Simulation summary

1. trigonal TiCdTeO6 [P312, trigonal], using the MgTiTeO6 cell parameters: PBEsol calculated band gap 1.96 eV